Calculated properties

B6NiTa2 (space group P6mm, #183) by r2SCAN meta-GGA => density 10.08 g/cm³, cohesive energy 6.86 eV/atom, states at Fermi level 0.33 per eV per atom